Computed values

Ag2NiF5 (Pbam) by r2SCAN+U -> ρ × λ (worst axis) 329 ×10⁻¹⁶ Ω m², transport spin polarization -100 %
Zn2NiCa (Cmcm, #63) by r2SCAN meta-GGA -> ρ × λ (worst axis) 25.9 ×10⁻¹⁶ Ω m²